Simulation summary

| formula | symmetry | theory | result |
|---|---|---|---|
| DyAu3Al7 | R-3c | DFT-r2SCAN | volume-specific absorption cross-section σ_abs/V of a small sphere in H₂O (400–700 nm) 9.8 μm²/μm³; volume-specific absorption cross-section σ_abs/V of a small sphere in H₂O (700–1350 nm) 3.4 μm²/μm³ |
| Pr6Mg23C | Fm-3m | DFT-r2SCAN | mean atoms-in-molecules (AIM) basin volume for Pr 27.3 Å^3; mean atoms-in-molecules (AIM) basin volume for Mg 24.7 Å^3; mean atoms-in-molecules (AIM) basin volume for C 20.4 Å^3 |
| CaLaAgSi3 | Fmmm | DFT-r2SCAN | rigidity modulus 50.0 GPa; elastic modulus (E) 124 GPa; Poisson's ratio (μ) 0.24; crystal density 4.65 g/cm3; bulk modulus under hydrostatic loading 75.4 GPa; universal elastic anisotropy index 0.29 |
| V14WRu | Cmmm | DFT-r2SCAN | theoretical bandgap energy 0.00 eV |
| Ce2MnO2Te2 | C2/m, monoclinic | DFT-r2SCAN | mean atoms-in-molecules (AIM) basin volume for Ce 19.9 Å^3; mean atoms-in-molecules (AIM) basin volume for Mn 12.3 Å^3; mean atoms-in-molecules (AIM) basin volume for O 13.3 Å^3; mean atoms-in-molecules (AIM) basin volume for Te 38.7 Å^3 |
| Rb2RhCl6 | Fm-3m | r²SCAN+rVV10 | reflectance at 450 nm 17 %; reflectance at 550 nm 13 %; reflectance at 633 nm 10 %; reflectance at 650 nm 10 % |
| La8Zn2In | C2/m, monoclinic | DFT-r2SCAN | bare conduction-electron plasma energy Ep 2.43 eV; smallest principal Drude plasma energy ħω_p 2.23 eV; lowest bulk plasmon energy 10.80 eV; LSPR quality factor −ε′/ε″ (λ = 633 nm) 0.46; percentage of solar radiation absorbed by an opaque slab 32 %; daylight transmission at 10 nm thickness 20 % |
| Am2ClF6 | C2/m, monoclinic | DFT-HSE06 | theoretical lowest direct bandgap 0.38 eV |
| Na3WO3N | Pmn2_1, orthorhombic | DFT-HSE06 | theoretical lowest direct bandgap 4.89 eV; theoretical band-gap energy (incl. SOC) 4.69 eV; theoretical min. direct gap (incl. SOC) 4.87 eV |
| Cu7Si | Fm-3m, cubic | DFT-r2SCAN | compression modulus 167 GPa |
| YBe13 | Fm-3c, cubic | DFT-r2SCAN | L* (CIELAB colour) 75; color coordinate a* 0.00; b* 4; CIELAB chroma 4 |
| Cu4S2Cl5 | P-1, triclinic | DFT-r2SCAN | compression modulus 25 GPa |
| CsNaPuCl6 | P-31c, trigonal | r²SCAN+rVV10 | VB effective density of states at 300 K 3.9e+20 cm^-3; VB1–VB2 splitting in the spin channel of the VBM 0.00 eV; splitting between the highest spin-up and highest spin-down valence states 0.80 eV |
| Ag2Au6Sn | C2/m | DFT-r2SCAN | theoretical band-gap energy (incl. SOC) 0.00 eV |
| MnIrZnGa | F-43m | DFT-r2SCAN | density of states at the Fermi level 0.30 per eV per atom |
| BaAg2SeS | I4cm, tetragonal | r²SCAN+rVV10 | mean atoms-in-molecules (AIM) basin volume for Ag 22.4 Å^3; mean atoms-in-molecules (AIM) basin volume for Ba 27.2 Å^3; mean atoms-in-molecules (AIM) basin volume for Se 36.3 Å^3; mean atoms-in-molecules (AIM) basin volume for S 26.1 Å^3 |